- Co2 Li1 Mn3 O8 in Cm: DFT-r2SCAN calculated gap between filled and empty bands at the mesh's k-points, which can be wider than the band gap (0 if under 0.1 eV) 0.43 eV
- marinite Li<sub>2</sub>FeS<sub>2</sub>O<sub>8</sub>: PBE+U calculated gap between filled and empty bands at the mesh's k-points, which can be wider than the band gap (0 if under 0.1 eV) 4.54 eV